compound & space group & case & method & remark & result \\
\hline
Mn5Fe2Ni3 & Cmmm & (110) surface, 9.3 Å film & r2SCAN meta-GGA & doubtful: this method may have relaxed the cell to another structure than the given one & surface energy 2.31 J/m² \\
tetragonal EuZn$_{11}$ & I4$_1$/amd & - & PET-OMat-S (machine-learned potential) & - & shear modulus (Hill average) 39.56 GPa; Young's modulus (Hill average) 99.89 GPa; elastic constant C11 122.7 GPa; elastic constant C12 47.85 GPa; elastic constant C13 39.29 GPa; elastic constant C33 132.7 GPa \\
monoclinic MgY$_2$Zn$_4$ & C2/m & - & HSE06 hybrid DFT & - & volume 20.4 Å³ per atom \\
monoclinic Ni$_4$AuAgIn$_6$ & P2/m & neutral silver-on-nickel antisite (Ag$_{Ni}$) (site 3 of 4), vs. pure elements, 36 atoms/cell & HSE06 hybrid DFT & doubtful: it includes the strain energy of another functional's geometry & formation energy 0.67 eV \\
monoclinic Hf$_4$Nb$_2$Al$_3$C$_3$ & C2/c & neutral hydrogen interstitial (H$_{i}$), vs. pure elements, 24 atoms/cell & HSE06 hybrid DFT & doubtful: it includes the strain energy of another functional's geometry & formation energy -0.50 eV \\
tetragonal Ti$_2$TaNi & P4/mmm & (110)-oriented surface, thickness t = 8.4 Å & SOGGA & - & computed band gap 0.00 eV \\
Y5SiSe5 & P-1 & neutral Y vacancy (site 3 of 3), 33-atom cell & r2SCAN+rVV10 & doubtful: the average over energy may be far from the value at the Fermi level itself, and can even change the other way & density of states within about 0.4 eV of the Fermi level 0.112 states/eV per atom \\
TaNb$_2$Co$_9$ & - & (0001) surface slab, ~12 Å thick, indexed on the ordered crystal's axes & SCAN+rVV10 & - & work function 5.00 eV \\
tetragonal TiPd$_9$Al$_2$ & P4/mmm & palladium-site lithium (Li$_{Pd}$) (site 3 of 4), 1 of 36 replaced & r2SCAN meta-GGA & - & substitution energy -0.48 eV \\
triclinic LaY$_2$PS$_2$ & P1 & - & PET-MAD-S 1.6 (machine-learned potential) & - & transverse speed of sound in a polycrystal 3.072 km/s; elastic Debye temperature 355.6 K \\
kaliochalcite (KH$_3$Cu$_2$S$_2$O$_{10}$) & - & neutral interstitial copper (Cu$_{i}$), vs. pure elements, 36 atoms/cell & r2SCAN meta-GGA & - & formation energy 1.63 eV \\
hexagonal PtS$_2$ & P6$_3$mc & freestanding sheet, 4 monolayers & MS2 & doubtful & electron affinity 4.91 eV \\